First-principles data

Q: What does r2SCAN with HSE06 band edges give for Se vacancy in Cu2HgSnSeS3 (Cm) (in the growth that favours it most)?
A: The energy of defect formation with the Fermi level at the gap centre is 0.75 eV.